Formula	Case	Theory	Remark	Reaction energy of the ligand's uptake [eV]
fluorinated monoclinic HfO2(-111), with 18.3 F per nm²	reaction Hf* + F* + CH3SH(g) → Hf(SCH3)* + HF(g) at a top Hf atom (originally bonded to 6 F; already out on the surface, 6.3 Å from its lattice site), in a rebuilt form of the surface, 1.31 nm² cell	RPBE//r2SCAN+rVV10	not checked against measurements; the surface has many rebuilt forms, and lower ones may exist; the surface is metastable, as it has a lower form	2.18